Calculated properties

According to r2SCAN meta-GGA, Ti3Cu3O (Fd-3m) has a formation energy per atom of -0.91 eV per atom.
At the HSE06 hybrid DFT level, the point defect Re_Ca in CaGe2O5 (P-1) (1 of 4 replaced) shows a computed widest gap in the density of states around E_F of 2.048 eV, a computed energy of the lowest unoccupied state relative to the highest occupied state of 0.446 eV, a cell spin magnetic moment of 3 μB and a largest atomic spin magnetic moment of 1.778 μB.
At the DD-PBE0 level, the point defect Vac_Rb⁰ (7-fold site) in Rb2TeSe2 (Cc) (30-atom supercell) shows a computed widest gap in the density of states around E_F of 1.051 eV and a largest atomic spin magnetic moment of 0.206 μB.
At the HSE06 hybrid DFT level, the point defect Pt_Sc in Sc2C (P-3m1) (1 of 18 replaced) shows a ΔE_sub of 0.16 eV.
At the SCAN+rVV10 level, the point defect Vac_In⁰ in ordered ZrPdAgIn0.5Al0.5 (P-4m2) (32-atom supercell) shows a DOS within ~0.4 eV of E_F of 0.462 states/eV per atom.
According to r2SCAN meta-GGA, the point defect Ga_Al⁰ in ordered In0.25Ga0.5Al0.25P (Pmm2) (32-atom host supercell, chemical potentials taken from the elemental phases) has an E_form of 0.47 eV.
At the MACE-MPA-0 (machine-learned potential) level, V substituting for Au in delta-AuSn (P63/mmc) (1 in 16) shows a ΔE_sub of 0.89 eV.
At the r2SCAN meta-GGA level, the point defect Au_Y (site 1 of 3) in monoclinic Y2O3 (Au doping level: 8.33%) (remark: doubtful: the cells may differ in a second way, such as a distortion that only some of them made, so their differences needn't come from the stated change) shows a computed widest gap in the density of states around E_F of 2.115 eV and a computed energy of the lowest unoccupied state relative to the highest occupied state of 2.109 eV. Experimentally, undoped Y2O3 (Ia-3) has a band gap of 5.6 eV (approximate).